orthorhombic K$_{2}$EuNb$_{5}$O$_{15}$ (potassium europium niobium oxide) (Pbam) / r2SCAN / magnetisation 0.23 T
MgRh2Se4 (Fd-3m) / r2SCAN / electrons per atom (filled shells, Rh 4d) 7.9 / band centre from the valence band top (filled shells, Rh 4d) -2.21 eV / electrons per atom (filled shells, Se 4p) 4.6 / band centre from the valence band top (filled shells, Se 4p) -3.11 eV